We ran DFT-PBEsol on the band of the antisymmetric Hf-N stretch of N bonded to two C and Hf (mixed with the rock of CH3 bonded to N; symmetric N-C stretch of CH3 bonded to N; one mode per cell) at the reacting site after the step Mg-O-H* + Hf(NMe2)4 → Mg-O-Hf(NMe2)3* + HNMe2 (earlier: MgCp2 binds at O-H and loses Cp as CpH, then H2O replaces the grafted group's Cp with OH, releasing CpH) on α-cristobalite SiO2(101) with 4.9 single silanols per nm² (1.6 nm² cell) (remark: such values missed their lab check in r2SCAN+rVV10; the product may have lower forms) and found that its harmonic frequency ω is 528 cm^-1.